Formula; Space group; Functional; Result
YMg₄Cu₂; Cmmm, no. 65; r²SCAN; "nearest-neighbour Cu–Cu distance 2.35 Å; shortest Mg–Cu distance 2.67 Å; shortest Y–Cu distance 3.16 Å"
LaBi₃; I4/mmm, no. 139; r2SCAN+rVV10; computed E_gap 0.00 eV
gersdorffite (nickel arsenide sulfide); P2₁3, no. 198; r²SCAN; "R at λ = 450 nm 48 %; R at λ = 550 nm 42 %; R at λ = 633 nm 44 %; R at λ = 650 nm 45 %"
Ba₆N₃ClF₂; P3̄m1, no. 164; r2SCAN+rVV10 shifted to the HSE06 gap; "index of refraction at 589 nm for light polarized perpendicular to the c-axis 2.45; nc(589 nm) 2.38"